Simulation summary

With r²SCAN, we obtain for Y on Si's site in alpha-quartz SiO2 (P3221) (remark: this charge state isn't settled) a local moment on the Y atom (charge +2, in its PAW sphere) of -0.01 μB.